Simulation summary

* CdMgTe2 in P3m1, +0.8% biaxial strain in the (0001) plane: GLLB-SC hole mass (harmonic mean over directions) 0.338 m_e
* AlInSc4N6 in Cm, No. 8, +1.8% shear strain between [100] and [010]: PBEsol (remark: doubtful) electron effective mass 0.49 m_e